First-principles data

At the r²SCAN level, a (10-1)-oriented surface of NaGaH3BP2O10 (space group C2/c) (terminated by a half layer of O, with P, HO, O, a half layer of O and O beneath) shows an occupied surface-state energy relative to the VBM of 1.62 eV and a mean in-plane tensile surface stress of 0.2 N/m.
According to r²SCAN, a (010)-oriented surface of Ba3SrRu2O9 (space group C2/c) (terminated by a half layer of Ba2Sr2, with O beneath) has an occupied surface-state energy relative to the VBM of 0.16 eV and a mean in-plane tensile surface stress of 1.6 N/m.
According to r²SCAN, the (100) surface of α-BaZr(PO4)2 (space group C2/m) (ending in O over O and P) has an occupied surface-state energy relative to the VBM of 1.76 eV and a mean in-plane tensile surface stress of 0.3 N/m.
At the r²SCAN level, a (10-1)-oriented surface of simmonsite (Na2LiAlF6) (F-terminated, with F beneath) shows an occupied surface-state energy relative to the VBM of 0.72 eV, an E_CBM − ESS (lowest unoccupied surface state) of 0.78 eV and a mean in-plane tensile surface stress of 0.3 N/m.
According to r2SCAN+U, a (010)-oriented surface of BaFeF4 (space group Cmc21) (F-terminated, with F and Ba beneath) has an occupied surface-state energy relative to the VBM of 0.18 eV and a mean in-plane tensile surface stress of 0.0 N/m.
At the r2SCAN+U level, a (100)-oriented surface of Ca3Cr3(PO4)4 (space group P-1) (Ca-terminated, with O beneath) shows an occupied surface-state energy relative to the VBM of 0.23 eV, an E_CBM − ESS (lowest unoccupied surface state) of 0.19 eV and a mean in-plane tensile surface stress of 0.1 N/m.
According to r²SCAN, the (11-20) surface of CaZn2F6 (space group P-31m) (ending in 2 F over F) has an occupied surface-state energy relative to the VBM of 0.38 eV and a mean in-plane tensile surface stress of 0.6 N/m.
At the r²SCAN level, a (001)-oriented surface of LaAlO3 (space group Imma) (terminated by a half layer of O, with O beneath) shows an occupied surface-state energy relative to the VBM of 0.28 eV and a mean in-plane tensile surface stress of 1.6 N/m.
According to r²SCAN, a (011)-oriented surface of BaP2O6 (space group P212121) (BaO-terminated, with PO2 beneath) has an occupied surface-state energy relative to the VBM of 0.65 eV, an E_CBM − ESS (lowest unoccupied surface state) of 1.35 eV and a mean in-plane tensile surface stress of -0.2 N/m.
According to r²SCAN, a (001)-oriented surface of Ga(SO4)F (space group P-1) (terminated by a half layer of Ga, with O beneath) has an occupied surface-state energy relative to the VBM of 0.64 eV and a mean in-plane tensile surface stress of -0.6 N/m.
At the r2SCAN+U level, a (110)-oriented surface of Cs3MnF7 (space group P4/mbm) (terminated by a half layer of Cs2F2, with Cs beneath) shows an occupied surface-state energy relative to the VBM of 0.13 eV and a mean in-plane tensile surface stress of 0.1 N/m.
According to r²SCAN, the (10-14) surface of MnCN2 (space group R-3m) (ending in N over MnC) has an occupied surface-state energy relative to the VBM of 0.10 eV and a mean in-plane tensile surface stress of -0.6 N/m.
At the r²SCAN level, a (11-20)-oriented surface of AuSiP (space group R3m) (AuSiP-terminated, with AuSiP beneath) shows an occupied surface-state energy relative to the VBM of 0.20 eV and a mean in-plane tensile surface stress of 0.1 N/m.
At the r²SCAN level, a (10-10)-oriented surface of alpha-quartz SiO2 (space group P3221) (Si-terminated, with O beneath) shows an occupied surface-state energy relative to the VBM of 1.88 eV, an E_CBM − ESS (lowest unoccupied surface state) of 0.30 eV and a mean in-plane tensile surface stress of -0.3 N/m.
According to r²SCAN, the (100) surface of CaTiF6 (space group Fm-3m) (ending in F over CaTiF4) has an occupied surface-state energy relative to the VBM of 0.17 eV and a mean in-plane tensile surface stress of 0.5 N/m.
At the r2SCAN+rVV10 level, a (101)-oriented surface of Ba2ZnSe3 (space group Pnma) (Ba-terminated, with 2 Se and Se beneath) shows an occupied surface-state energy relative to the VBM of 0.41 eV and a mean in-plane tensile surface stress of -0.2 N/m.
At the r²SCAN level, a (001)-oriented surface of SnO2 (space group Pbcn) (O-terminated, with Sn, O, O, Sn, O, O and Sn beneath) shows an occupied surface-state energy relative to the VBM of 0.62 eV and a mean in-plane tensile surface stress of 2.6 N/m.
According to r2SCAN+U+rVV10, the (013) surface of MnMoTeO6 (space group P21212) (ending in half a plane of O over half a plane of Te, O (out of MnO2), half a plane of O, Mo, half a plane of O, half a plane of O, half a plane of O, MnO (out of MnO2), half a plane of Te, MnO2, half a plane of O and Mo) has an occupied surface-state energy relative to the VBM of 0.21 eV, an E_CBM − ESS (lowest unoccupied surface state) of 0.25 eV and a mean in-plane tensile surface stress of 0.3 N/m.
At the r2SCAN+U level, a (10-12)-oriented surface of 6H hexagonal perovskite Ba3Cr2MoO9 (terminated by a half layer of Ba, with BaO2 beneath) shows an occupied surface-state energy relative to the VBM of 0.25 eV, an E_CBM − ESS (lowest unoccupied surface state) of 0.17 eV and a mean in-plane tensile surface stress of 0.3 N/m.
According to r²SCAN, a (011)-oriented surface of Ge(SeO3)2 (space group P21/c) (O-terminated, with Se and O beneath) has an occupied surface-state energy relative to the VBM of 0.58 eV, an E_CBM − ESS (lowest unoccupied surface state) of 0.64 eV and a mean in-plane tensile surface stress of 1.3 N/m.
According to r²SCAN, a (100)-oriented surface of FeSe2 (space group Pa-3) (Se-terminated, with Fe beneath) has an occupied surface-state energy relative to the VBM of 0.10 eV and a mean in-plane tensile surface stress of 0.3 N/m.
According to r²SCAN, a (311)-oriented surface of Lu2ZnO4 (space group C2/m) (terminated by 2 Lu, with ZnO4 beneath) has an occupied surface-state energy relative to the VBM of 0.16 eV and a mean in-plane tensile surface stress of 0.6 N/m.
At the r²SCAN level, the (001) surface of CuGa2O(SeO3)3 (space group Pmna) (ending in O over Se) shows an occupied surface-state energy relative to the VBM of 0.11 eV and a mean in-plane tensile surface stress of 0.2 N/m.
According to r2SCAN+U+rVV10, a (10-2)-oriented surface of K2Co(CO3)2·4H2O (space group P21/c) (H-terminated, with K beneath) has an occupied surface-state energy relative to the VBM of 0.21 eV and a mean in-plane tensile surface stress of 0.0 N/m.
According to r²SCAN, a (12-1)-oriented surface of euclase (BeAlSiO4(OH)) (terminated by Be (out of BeO3), with 2 O, BeH, 3 O (out of BeO3) and O beneath) has an occupied surface-state energy relative to the VBM of 1.64 eV, an E_CBM − ESS (lowest unoccupied surface state) of 1.02 eV and a mean in-plane tensile surface stress of 0.8 N/m.
At the r²SCAN level, a (100)-oriented surface of cubic CaTa2O6 (terminated by a half layer of CaO2, with 2 O beneath) shows an occupied surface-state energy relative to the VBM of 0.24 eV and an azimuthally averaged mean surface stress (tensile > 0) of 1.7 N/m.
At the r²SCAN level, a (011)-oriented surface of KAsO3 (space group P212121) (KO-terminated, with KO and O beneath) shows an occupied surface-state energy relative to the VBM of 0.11 eV and a mean in-plane tensile surface stress of -0.1 N/m.
According to r²SCAN, a (110)-oriented surface of melilite-type Ba2ZnGe2OS6 (terminated by a half layer of Zn, with 2 S beneath) has an occupied surface-state energy relative to the VBM of 0.77 eV and a mean in-plane tensile surface stress of 0.0 N/m.
According to r²SCAN, a (21-30)-oriented surface of 2H-YCuO2 (space group P63/mmc) (CuO2-terminated, with 2 Y beneath) has an occupied surface-state energy relative to the VBM of 0.34 eV, an E_CBM − ESS (lowest unoccupied surface state) of 0.34 eV and a mean in-plane tensile surface stress of -0.1 N/m.
According to r²SCAN, a (110)-oriented surface of Ba2Cu3VS6 (space group C2/c) (S-terminated, with S and Ba beneath) has an occupied surface-state energy relative to the VBM of 0.16 eV and a mean in-plane tensile surface stress of 0.2 N/m.
At the r2SCAN+U level, a (0001)-oriented surface of BaSrFe4O8 (space group P-31m) (terminated by a half layer of Sr, with 3 O beneath) shows an occupied surface-state energy relative to the VBM of 0.10 eV and a mean in-plane tensile surface stress of -0.7 N/m.
According to r2SCAN+rVV10, a (010)-oriented surface of SrLaCuSe3 (space group Cmcm) (terminated by a half layer of Sr, with 2 Se beneath) has an occupied surface-state energy relative to the VBM of 0.24 eV and a mean in-plane tensile surface stress of -0.7 N/m.